crystal  symmetry  functional  V_MLIP (MLIP-relaxed geometry, not DFT-relaxed) [Å^3/atom]  energy of formation ΔEf from a machine-learned interatomic potential at the geometry optimized with that potential rather than DFT [eV/atom]  ML-potential decomposition energy (negative if stable, structure relaxed by the potential and not by DFT) [meV per atom]  experiment
Y5Pb4  Cmmm, No. 65  a learned potential, on a structure that the potential relaxed and DFT didn't  30.16  -0.551  187  Y5Pb4 (Pnma): formation enthalpy -542.3 kJ/mol (direct isoperibol calorimetry)